Relaxed structures from a DFT study of a free-standing 0.67 nm thick (101) film of Os2Al3 (I4/mmm); 11 atomic layers, both faces Al-terminated and cut 0.59 Å above the next Al layer

They can include metastable forms, forms that only their symmetry keeps from distorting, and reference structures, such as a clean host or a free molecule. Many lattices were held, and may come from another functional.

A film (7 Al and 4 Os atoms), relaxed in PBEsol:
11
Lattice="3.1061 0 0 1.5531 7.2484 0 0 0 21.1" pbc="T T F"
Al 3.106 1.186 7.804
Al 3.106 4.274 8.114
Os 3.106 6.764 8.785
Os 1.553 2.608 9.207
Al 1.553 5.226 10.012
Al 3.106 0.666 10.55
Al 3.106 3.353 11.088
Os 3.106 5.971 11.893
Os 1.553 1.815 12.315
Al 1.553 4.305 12.986
Al 3.106 0.145 13.296

A film (7 Al and 4 Os atoms), relaxed in r2SCAN:
11
Lattice="3.1061 0 0 1.5531 7.2484 0 0 0 21.1" pbc="T T F"
Al 3.106 1.189 7.816
Al 3.106 4.267 8.136
Os 3.106 6.761 8.784
Os 1.553 2.606 9.211
Al 1.553 5.229 10.012
Al 3.106 0.666 10.55
Al 3.106 3.351 11.088
Os 3.106 5.974 11.889
Os 1.553 1.819 12.316
Al 1.553 4.313 12.964
Al 3.106 0.142 13.284
